DFT results

According to HSE06, SrAs2O6 (No. 162) has a theoretical bandgap energy of 5.67 eV.
At the RPBE level, a (001)-oriented surface of ThScGe4 (No. 38) (remark: on the Sc side of (001), next to Ge and Sc) shows a dissociative adsorption barrier of gas-phase N2 (RPBE) of 1.43 eV, a RPBE activation energy for N2* dissociation of 1.79 eV, a transition-state energy ETS for dissociative adsorption of N2 with the RPBE functional of 1.427 eV and a DFT-RPBE energy of side-by-side N2 dissociation products of -0.40 eV.
At the r2SCAN level, a (010)-oriented surface of YCu5Al7 (No. 44) shows a γ_surf of 1.38 J m⁻².
According to HSE06, YSeS (No. 71) has a theoretical min. direct gap of 1.64 eV and a theoretical band gap including spin-orbit coupling of 1.22 eV.